DFT results

Crystal  Space group  System  Method  Remark  Result
Cs2PtCl2Br2  Pmm2  -  DFT (LDA)  -  mean electronic dielectric constant ε_∞ 2.829; static refractive index n(0) averaged over directions 1.682
KRbTl2O2  Cm  -  EV93  -  mean electronic dielectric constant ε_∞ 4.677; static refractive index n(0) averaged over directions 2.163
cesium hexafluoroaurate (CsAuF₆)  R3̄  -3% equibiaxial strain in (101̄0)  GAM  -  mean electronic dielectric constant ε_∞ 2.620; static refractive index n(0) averaged over directions 1.619
Rb₂Sc₂F₄Br₃Cl  I4mm  -  DFT-r2SCAN  -  mean electronic dielectric constant ε_∞ 2.756; static refractive index n(0) averaged over directions 1.660; Δn (n_e − n_o) 0.170
NaLaTe₂  R3̄m  -  DFT-r2SCAN  -  mean electronic dielectric constant ε_∞ 6.291; static refractive index n(0) averaged over directions 2.508
Ca₃PbS₄  P4/mmm  -  DFT (LDA)  doubtful  mean electronic dielectric constant ε_∞ 7.809; static refractive index n(0) averaged over directions 2.794
NaScBi₂O₆  R3  +1.5% equibiaxial strain in (0001)  r2SCAN+D3(BJ)  doubtful  mean electronic dielectric constant ε_∞ 6.023; static refractive index n(0) averaged over directions 2.454
LaInO3  R-3c  -  DFT-PBEsol  -  mean electronic dielectric constant ε_∞ 4.914; static refractive index n(0) averaged over directions 2.217; Δn (n_e − n_o) -0.126
hexagonal perovskite barium nickelate  -  -  DFT-PBEsol  doubtful  mean electronic dielectric constant ε_∞ 6.459; static refractive index n(0) averaged over directions 2.542
Cd₃ZnSeTe₃  Cm  -  DFT-r2SCAN  doubtful  mean electronic dielectric constant ε_∞ 7.497; static refractive index n(0) averaged over directions 2.738
Na₂YScS₄  P2/m  -  r2SCAN+D3(BJ)  -  mean electronic dielectric constant ε_∞ 5.099; static refractive index n(0) averaged over directions 2.258
SrCdO₂  P3₁21  -  r2SCAN+D4  -  mean electronic dielectric constant ε_∞ 3.947; static refractive index n(0) averaged over directions 1.987
InAl₅N₆  P31m  -  DFT-PBEsol  -  mean electronic dielectric constant ε_∞ 5.037; static refractive index n(0) averaged over directions 2.244; Δn (n_e − n_o) 0.050
Na₂LiNb₃O₆  Cm  -  DFT-r2SCAN  -  mean electronic dielectric constant ε_∞ 7.784; static refractive index n(0) averaged over directions 2.790
In₂AlGaSe₆  P1  -  DFT-PBEsol  doubtful  mean electronic dielectric constant ε_∞ 7.928; static refractive index n(0) averaged over directions 2.816
CsAuZnTeSe  C2/m  -  DFT-PBEsol  -  mean electronic dielectric constant ε_∞ 6.598; static refractive index n(0) averaged over directions 2.569